First-principles data

Ni1 O6 V2 in C2/m | r2SCAN+U (remark: the magnetic order is undecided) | magnetic moment per atom: 0.22 μB per atom